First-principles data

* hydroxylated (-111) face of monoclinic-phase HfO2 bearing 2.3 terminal and 2.3 bridging OH groups per square nanometer, surface O atom (bonded to 3 Hf, and to Si of the adsorbate; 0.9 Å below the adsorbate-free surface's top heavy atom) beside intact adsorbed SiH2(NEt2)2, surface coverage 0.57 nm⁻²: r²SCAN+rVV10 shortest bond length O-Hf 2.31 Å, longest bond length O-Hf 2.40 Å, bond length O-Si (to the adsorbate) 1.72 Å